First-principles data

We ran DFT (PBEsol) on BaFe2HfO6 (P4/mmm) and found that its enthalpy of formation is -2.07 eV atom⁻¹.
We ran DFT (PBEsol) on GeTa2C2Sn (P3m1) (remark: doubtful: it includes the strain energy of another functional's geometry) and found that its enthalpy of formation is 0.40 eV atom⁻¹.
When Mg3SnSe2Te2 (Pmmm) is calculated with PET-OMat-S (machine-learned potential), the enthalpy of formation is -0.79 eV atom⁻¹.
We ran DFT (PBE) on In2PAs (R3m) and found that its enthalpy of formation is -0.23 eV atom⁻¹.
We ran DFT-LDA on luzonite-type In3GaAs4 (P-43m) and found that its enthalpy of formation is -0.23 eV atom⁻¹.
When TaCuAl10 (R-3) is calculated with PET-OMat-S (machine-learned potential), the enthalpy of formation is -0.07 eV atom⁻¹.
We ran MACE-MPA-0 (machine-learned potential) on Li7AgO4 (P-43m) and found that its enthalpy of formation is -1.59 eV atom⁻¹.
We ran PBE+U on Rb2Co3ZrF12 (R-3m) and found that its enthalpy of formation is -3.01 eV atom⁻¹.
When Ba2SnZrO6 (P4/mmm) is calculated with DFT (PBEsol), the enthalpy of formation is -2.87 eV atom⁻¹.
When ScNbTe2 (P-3m1) is calculated with DFT (PBE), the enthalpy of formation is -0.62 eV atom⁻¹.
When NbTiAlC (P-6m2) is calculated with DFT-LDA (remark: doubtful: it includes the strain energy of another functional's geometry), the enthalpy of formation is -0.72 eV atom⁻¹.
When Zn3Sb2P4 (P-43m) is calculated with DFT (PBE) (remark: doubtful: it includes the strain energy of another functional's geometry), the enthalpy of formation is 0.26 eV atom⁻¹.